| crystal | symmetry | system | theory | result |
|---|---|---|---|---|
| BaTa2O6 | C2/m | W incorporated on the Ta sublattice, 1 in 12 | r2SCAN | ΔE_sub 3.78 eV |
| AgHg2InS4 | Cm | - | PBEsol | Hill-averaged shear modulus G_H 15.52 GPa; VRH-averaged elastic modulus E 42.71 GPa; Poisson's ratio (Voigt–Reuss–Hill average) 0.376; v_L (polycrystal) 3.509 km/s; transverse sound velocity v_t of the polycrystalline aggregate 1.564 km/s; θ_D from elastic constants 180.7 K |